Simulation summary

Compound; Symmetry; Functional; Theoretical E_g [eV]
CuHg2AlSe4; I-4, #82; HSE06 with spin-orbit coupling; 0.79